Computed values

With harmonic transition-state theory on RPBE//rev-vdW-DF2, we obtain for the reaction CH2CH* → C2H2* + H* on Al-terminated Ni2Al3(10-11) a log10(k_1/s⁻¹), forward step, T = 200 °C of 7.1, a log10(k_1/s⁻¹), forward step, T = 300 °C of 8.1, a log10(k_1/s⁻¹), forward step, T = 400 °C of 8.9 and a log10 of the reverse reaction rate per site in s⁻¹ at unit coverages and 300 °C of 4.4.
With r2SCAN+rVV10, we obtain for the reaction Ge-Se + H2O → Ge-OH + H-Se of one molecule with one Ge-Se bond in GeSe2 (amorphous) (attack at the Ge of one GeSe4 unit, 2.39 Å bond taken as typical, leaving Se shared by 2 Ge with a bridging angle of 78°) (remark: this method missed its lab check on reaction energies; a learned potential made the glass) a product-state energy with the free molecule plus empty glass as the zero of energy (negative = more stable) of 0.37 eV.
Calculations on cadmium-doped GaP (F-43m) with a dopant concentration of 3.9×10²⁰ atoms/cm³ (1.56% of the gallium replaced) (periodically repeated neutral dopants, lattice constants fixed at the undoped r2SCAN values, no SOC) with LAK on r2SCAN geometries (remark: not checked against measurements) yield a penetration of the Fermi level into the valence band of the impurity-free host with as many holes in a uniform negative background of 0.131 eV.
Calculations on Pt_4 cluster on β-Si3N4(10-10) with 4.5 NH2 and 4.5 NH groups per nm² (minimum-energy configuration found, non-reacted with the surface) with rev-vdW-DF2 (remark: the same calculation in r2SCAN+rVV10 missed its lab check; rests on an intact structure that is metastable against reacting with the surface) yield an energy per metal atom referenced to the bulk phase of the metal of 1.83 eV and an energy required to break up into separate 2- and 2-atom clusters on the surface of 2.95 eV.
Calculations on interstitial Cu in Al4Sb3As [P-43m] (an ordered alloy) with HSE06 (remark: a lower state may be missing; this method missed its lab check) yield a most positive stable charge of 1 e and a q_min (lowest stable charge state) of 0.00 e.
Calculations on the aqueous cleavage of the Si-Si bond of SiH2(NH2)-SiH3 (a cluster model of silicon-rich nitride) by water (+3 explicit H2O, pure H2O, associative) with ωB97M-V/SMD//B3LYP-D4 (remark: this method missed its lab check) yield a Gibbs energy of activation at 25 °C taken as the largest increase from the reactants or any preceding minimum of 71.7 kJ mol⁻¹ and a log10(k_Eyring/s⁻¹) per bond at 25 °C in pure water of 0.2.
With harmonic transition-state theory on r2SCAN+rVV10//rev-vdW-DF2, we obtain for the reaction (CH3)3CNH2* → CH3C(CH2)(CH3)NH2* + H* on Mo(110) precovered with 2.3 (Cp) per nm² (1.75 nm² cell) (remark: the same calculation in rev-vdW-DF2 missed its lab check on clean surfaces' barriers; may be too fast, as any rise to the separated fragments isn't counted) a log10(k_1/s⁻¹), forward step, T = 200 °C of 5.9, a log10(k_1/s⁻¹), forward step, T = 300 °C of 7.1 and a log10(k_1/s⁻¹), forward step, T = 400 °C of 7.9.
Calculations on the reaction Si-C + CH3OH → Si-OCH3 + H-C of one molecule with one Si-C bond in a-SiC:H (42 at.% H, Si40C44H60) (attack at Si in 4-fold C coordination, breaking a typical 1.89 Å bond to C, which has 2 H and 2 Si nearest neighbors and bond angles of 105°, 107° and 115° with that bond) with r2SCAN+rVV10 (remark: not checked against measurements; the glass is a bond-switching model) yield an encounter complex energy relative to the infinitely separated molecule and glass of 0.08 eV.